Task: estimate the r²SCAN result for brannerite-type MgV2O6 (C2/m).
Answer: calculated E_g (direct) 3.00 eV

Measurements on PbI2 (P-3m1) find a band gap of 2.6 eV (300 K).
Task: estimate the PBE result for PbI2 (Cm).
Answer: calculated E_g (direct) 1.27 eV

Q: What does HSE06 give for NaLi2AgSe2 (Ibam)?
A: The calculated E_g (direct) is 3.46 eV.

Task: estimate the HSE06 result for ordered Na0.4Li0.6N3 (C2/m).
Answer: calculated E_g (direct) 5.18 eV

Task: estimate the HSEsol result for Rb2CuAuBr6 (C2/m).
Answer: calculated E_g (direct) 1.32 eV, calculated band gap in the presence of spin-orbit coupling 1.31 eV, mass per unit volume 4.85 g cm⁻³ and energy above the convex hull of competing phases 6 meV per atom

Q: What does r2SCAN+D4 give for C2H4OBr2 (P21212)?
A: The calculated E_g (direct) is 4.79 eV.

Q: What does HSE06 give for KTlO (C2/m)?
A: The calculated E_g (direct) is 2.48 eV.

Task: estimate the r2SCANh result for Mg4SiTe6 (Cc).
Answer: calculated E_g (direct) 1.59 eV, calculated band gap in the presence of spin-orbit coupling 1.51 eV, mass per unit volume 4.16 g cm⁻³ and energy above the convex hull of competing phases 28 meV per atom

Q: What does PBEsol give for CsNa2Au3S3 (Pmma)?
A: The calculated E_g (direct) is 1.77 eV.

Q: What does r²SCAN give for K2CuF4 (Cmce)?
A: The calculated E_g (direct) is 1.43 eV.

Q: What does r²SCAN give for SeS2 (C2)?
A: The calculated E_g (direct) is 2.22 eV.

Task: estimate the r²SCAN result for CaAu2(CN)4 (C2/m).
Answer: calculated E_g (direct) 2.37 eV

Q: What does r2SCAN+U give for Ce3Th2O10 (C2/m)?
A: The calculated E_g (direct) is 2.26 eV.

Task: estimate the HSE06 result for ScOF (Pbcm).
Answer: calculated E_g (direct) 6.35 eV, mass per unit volume 3.85 g cm⁻³ and energy above the convex hull of competing phases 15 meV per atom

Task: estimate the HSE06 result for SrCu2ZnO4 (P4/mmm).
Answer: calculated E_g (direct) 2.87 eV and mass per unit volume 5.24 g cm⁻³

Experiment gives Li2ZnSnSe4 (Pc) a band gap of 1.87 eV (monoclinic).
Q: What does HSE06 give for Li2ZnSnSe4 (Pc)?
A: The calculated E_g (direct) is 2.60 eV.

Task: estimate the HSE06 result for PdI2Br (C2).
Answer: calculated E_g (direct) 0.61 eV

Q: What does HSE06 give for TlLuMgS3 (P21/m)?
A: The calculated E_g (direct) is 2.10 eV.

Q: What does HSE06 give for TlBeCl3 (Pnma)?
A: The calculated E_g (direct) is 3.66 eV.

Q: What does HSE06 give for ordered Hg0.5Zn0.5S (I-42d)?
A: The calculated E_g (direct) is 1.66 eV.

Task: estimate the r2SCANh result for Lu2AgTaO6 (R3).
Answer: calculated E_g (direct) 4.36 eV and mass per unit volume 9.31 g cm⁻³

Q: What does r2SCAN+rVV10 give for Sr4Cu5O10 (P-1)?
A: The calculated E_g (direct) is 0.48 eV.

Task: estimate the r2SCANh result for CsLu3O5 (Pnma).
Answer: calculated E_g (direct) 5.04 eV, mass per unit volume 8.11 g cm⁻³ and energy above the convex hull of competing phases 23 meV per atom

Q: What does HSE06 give for 2H-LiNbS2?
A: The calculated E_g (direct) is 1.99 eV.